DFT results

formula & space group & case & theory & remark & result \\
\hline
Rb2VCl3F & Immm, #71 & +2.4% axial strain in the [001] direction & hybrid DFT (HSE06) & not the ground state & first-shell F bond distance (max.) 2.107 angstrom; mean ε_trans -0.243 % \\
SeOF2 & P2_1/m, #11 & external pressure of 3 GPa & HSE06+D3 & - & first-shell F bond distance (max.) 1.757 angstrom; volume change -17.23 % \\